Calculated properties

## the gas-phase ion-pair formation e⁻ + ZnEt(OSiH3) → ZnEt⁺ + SiH3O⁻ + e⁻
r²SCAN-D4//ωB97X-D3(BJ) results
remark: not checked against measurements
thermochemical threshold E_th(0 K): 8.44 eV

## ZnInGaO4 [R3m, no. 160], Ca-for-Zn substitution, modeled as ordered, uncharged defect
GGA-PBEsol results
remark: its small supercell probably lowers the symmetry
distance between Ca and its nearest O neighbour: 2.15 Å
radial force constant of the shortest Ca–O pair: 7.0 eV/Å²
Ca–O distance (2nd to 4th nearest O atoms): 2.19 Å
radial force constant k_r between Ca and each of the 2nd to 4th closest neighbouring O atoms: 6.2 eV/Å²
interatomic distance r(Ca–O) to the 5th closest O atom: 2.41 Å
Ca–O stretching force constant for the 5th nearest O atom: 1.3 eV/Å²

## monoclinic HfO2 [P21/c], La on Hf's site next to a vacancy of O, on the O site with 3 Hf neighbours at a mean 2.08 Å, net spin 0 μB at charge +1 and 1 μB at charge 0
r²SCAN results
mass-weighted lattice relaxation ΔQ between the +1 and 0 charge states: 3.35 amu^½ Å
maximum ionic displacement between the +1 and 0 charge states: 0.32 Å

## gas-phase ion-pair formation e⁻ + In(NMe2)2 → In(NMe2)⁺ + NMe2⁻ + e⁻
r²SCAN-D4//ωB97X-D3(BJ) results
remark: not checked against measurements
thermochemical threshold E_th(0 K): 7.03 eV

## fluorine substituting for oxygen in amorphous gallium zinc oxide with Ga:Zn = 1:2, in place of an O atom that was bonded to four Zn atoms at 1.90, 1.92, 1.95 and 2.04 Å
r²SCAN results
remark: a learned potential made the glass; not checked against measurements; one site in one model
O vacancy filling energy relative to ½F2 (q = 0 empty, q = +1 filled, E_F at the CBM, negative if exothermic): -4.21 eV
O vacancy filling energy relative to ½F2 (q = +2 empty, q = +1 filled, E_F at the CBM, negative if exothermic): -4.44 eV

## hydrogen interstitial defect in amorphous In-Ga-Zn oxide of metal composition In:Ga:Zn = 2:3:1, Δμ = 0 relative to ½H2, E_F = CBM, sample 6 with 174 atoms
r²SCAN results
remark: a learned potential made the glass; not checked against measurements
formation energy of the energetically most favourable site, charge +1: -1.21 eV
lowest formation energy over sites at charge -1, considering only hydride configurations at -1: 0.60 eV

## amorphous In2O3, O atom (bonded to 4 In at 2.10 to 2.42 Å), defect-free, quenched sample 4
r²SCAN results
remark: such values missed their lab check; a learned potential made the glass
NQCC C_Q for ¹⁷O: 3.89 MHz
η_Q: 0.19

## C2H6 on unpassivated C54-TiSi2(001), molecular adsorption, coverage 0.64 nm⁻²
r²SCAN+rVV10 results
remark: the thin slab distorts; the surface is metastable, as it has a lower form
net atoms-in-molecules (Bader) charge on the adsorbate: -0.05 e
adsorbate-induced work-function shift, Δφ: -0.25 eV

## V_O defect in amorphous In-Ga oxide, In/Ga = 3/1
HISS results
remark: a learned potential made the glass; leaves out levels buried in the valence band; some of its traps are shallow in r2SCAN, and may ionise in a larger cell
standard deviation over sites of the occupied Kohn-Sham defect level, charge 0: 0.43 eV

## the gas-phase dissociative electron attachment e⁻ + HNsBu2 → NsBu2⁻ + H, parent molecule: di-sec-butylamine
r²SCAN-D4//ωB97X-D3(BJ) results
remark: not checked against measurements
thermochemical threshold E_th(0 K): 2.92 eV

## 4H-SiC, Co-for-C substitution, 4H structure, cobalt shifted off the quasicubic carbon site to an interstitial-like position next to the vacancy, 1×10²⁰ defects per cm³ in the +1 charge state, ignoring scattering by free carriers
r²SCAN + T-matrix and Boltzmann transport results
remark: this method missed its lab check on dopants that give free carriers; the defect's scattering is probably a little low
avg. phonon-defect relaxation rate 1/τ_def (f = 2 THz): 1.7 ns⁻¹
avg. phonon-defect relaxation rate 1/τ_def (f = 3 THz): 170 ns⁻¹
avg. phonon-defect relaxation rate 1/τ_def (f = 4 THz): 42 ns⁻¹
avg. phonon-defect relaxation rate 1/τ_def (f = 6 THz): 260 ns⁻¹
avg. phonon-defect relaxation rate 1/τ_def (f = 8 THz): 160 ns⁻¹
avg. phonon-defect relaxation rate 1/τ_def (f = 12 THz): 150 ns⁻¹

## the aqueous conversion of [Bi(HO2)2(H2O2)(OH)(H2O)] (square pyramidal, singlet, ligand bound by 2 O and 1 OH, protonated at O ×3 and coordinated O) to [Bi(HO2)2(H2O2)(OH)(H2O)2] (octahedral, singlet, ligand bound by 2 O and 1 OH, protonated at O ×3 and coordinated O), balanced by liquid water; ligand, in any protonation state: peroxide
ωB97M-V/SMD//B3LYP-D4 with 12 explicit outer waters and a learned potential's vibrations results
remark: not checked against measurements; unsure by about 10 kJ/mol
change in standard Gibbs free energy at 25 °C: 9.0 kJ mol⁻¹

## gas-phase reaction MoCl(OH)4 → MoCl(OH)3 + OH
PBE0-D3(BJ) results
remark: not checked against measurements
bond dissociation enthalpy (BDE) at 298 K: 299.7 kJ mol⁻¹
ΔrS(298 K, 1 bar): 156 J/(mol K)

## the transition state of the gas-phase abstraction ZrF4 + CH3 → ZrF3 + CH3F, doublet path
ωB97X-D3(BJ) results
bond-breaking Zr···F distance: 2.08 Å
breaking-bond Zr-F MBO: 0.47
forming C–F bond length: 1.73 Å
Mayer bond order of the developing carbon–fluorine bond: 0.37

## slab model of the orthorhombic Pca21 Hf0.5Zr0.5O2 (100) surface (free-standing, 6 cation layers), spontaneous polarization along c, Hf/Zr/Hf/Zr plane sequence, top and bottom surfaces each with 2 NH3 added per 26 Å²
LDA on r²SCAN+rVV10 geometries results
remark: not checked against measurements; sensitive to the arrangement of H
ΔE_vac (P+ surface minus P− surface): -0.63 eV

## 1H-CaAlSi, r2SCAN-relaxed structure
GGA-PBEsol results
areal ballistic conductance for transport normal to the (0001) plane: 0.318 ×10¹⁵ S/m²
areal ballistic conductance for transport normal to the (10-10) plane: 0.449 ×10¹⁵ S/m²
areal ballistic conductance for transport normal to the (11-20) plane: 0.446 ×10¹⁵ S/m²
areal ballistic conductance for transport normal to the (10-11) plane: 0.423 ×10¹⁵ S/m²